Simulation summary

We ran PBEsol on r2SCAN geometries on substitutional K on the Ta site in amorphous TaB2 (arithmetic mean over sites) (remark: not checked against measurements; a learned potential made the glass; only 2 sites gave a value; sites were chosen for an easy hop of the host's atom) and found that its barrier to hop into a neighbouring Ta vacancy is 0.90 eV.